Computed values

magnesium fluorosilicate (R-3) was studied in DD-r2SCANH, where its excess of the least direct gap over the band gap by DD-r2SCANH equals 0.00 eV.
the beryllium niobium nitride Be2NbN3 (C2/c) was studied in the RPA on formation and cohesion (on PBEsol's orbitals), where its formation energy by the RPA equals -0.97 eV per atom.
intermetallic LiFe2Co4Al (P4/mmm) was studied in r2SCAN meta-GGA, where its magnetic moment equals 1.33 μB per atom.
Within r2SCAN+U, LiCu2CoO4 (P2/m) is found to have a largest atomic moment of 0.60 μB, a magnetisation of 0.28 T, a size of the spin polarisation at Fermi level of 16 % and a lead of parallel spins over the best other order of 27 meV per magnetic atom.
Within DFT (PBE), C15b AuBe5 is found to have a formation energy of -0.09 eV per atom.
the calcium lanthanum arsenide Ca4LaAs3 (I4/mcm) was studied in DFT (PBE), where its formation energy equals -1.03 eV per atom.
the barium zirconium titanium oxide Ba2ZrTiO6 (Fm-3m) was studied in r2SCAN meta-GGA, where its magnetic moment equals 0.00 μB per atom.
Within r2SCAN meta-GGA, KCuIn2Se4 (Cc) is found to have a density of 4.68 g/cm³, an energy above competing phases of 52 meV/atom and a cohesive energy of 3.24 eV/atom.
the thallium strontium tin telluride Tl2SrSnTe4 (I-42m) was studied in HSE06 hybrid DFT, where its volume equals 35.5 Å³ per atom.
W2Ir2PtB5 (Imm2) was studied in r2SCAN meta-GGA, where its volume equals 10.8 Å³ per atom.
Within r2SCAN+rVV10, the sodium palladium selenide Na2PdSe2 (Immm) is found to have a formation energy of -0.92 eV per atom.
Within DFT (PBE), the cerium tantalum oxide CeTa2O6 (C2/m) is found to have a density of 7.72 g/cm³, an energy above competing phases of 61 meV/atom, a cohesive energy of 7.31 eV/atom and a states at Fermi level of 0.31 per eV per atom.